First-principles data

Compound; Space group; System; Theory; V/N [Å3/atom]
Pt4AgTi5; Pmmm, No. 47; -; HSE06; 15.5
Mg4SiGeO8; P3m1, No. 156; -; PBEsol; 10.8
Ba2Ag5LaSe5S; Cm; -; r²SCAN; 26.2
Sn2Ge5Si; R3m, No. 160; -; GFN1-xTB (tight binding); 26.0
CsGaSbH; P3m1, No. 156; -; MS1; 29.2
C2ClNO; P-1; at 1.5 GPa; rVV10; 15.2
MgHgS2; R-3m, No. 166; under 6 GPa pressure; PET-MAD-S 1.6+D3(BJ) (machine-learned potential); 21.1
Sc3Hf2AlRh6; Immm, No. 71; (010) biaxial strain, ε = -1.2%; MACE-MPA-0 (machine-learned potential); 16.3
Ga2NAs; P3m1; -0.5% biaxial strain in the (0001) plane; rMS-RPBEl; 17.0
Cd2Be2S3Se; R3m; -0.5% uniaxial strain along [1-100]; SOGGA11; 20.8
Li2BeSnSe4; I-4, No. 82; -; r²SCAN; 23.1
stannite AZTS; -; (001) biaxial strain, ε = +1%; PET-OMAD-S (machine-learned potential); 22.4